First-principles data

crystal	symmetry	case	functional	result
orthorhombic Y<sub>2</sub>Co<sub>2</sub>Cu	Immm, #71	(011)-oriented surface, terminated by a half-occupied layer of Cu over Co	r²SCAN	change in distance of the outermost Cu atoms from the slab midplane on relaxation -0.29 Å
ThCr2Si2-type SrPd<sub>2</sub>Sb<sub>2</sub>	-	(103)-oriented surface, terminated by Pd over Sb	r²SCAN	change in distance of the outermost Pd atoms from the slab midplane on relaxation -0.62 Å